Simulation summary

With r2SCAN, we obtain for the (22-1) facet of beta-HfMo2O8 (C2/c) (remark: perhaps lowered by a distortion) a specific surface energy of 0.66 J/m².